| Crystal | Space group | Theory | Ti 3d partial density of states at the Fermi level per eV per Ti atom | Nb 4d partial density of states at the Fermi level per eV per Nb atom | Ni 3d partial density of states at the Fermi level per eV per Ni atom |
|---|---|---|---|---|---|
| Nb1 Ni6 Ti1 | No. 187 | r²SCAN | 0.54 | 0.73 | 0.39 |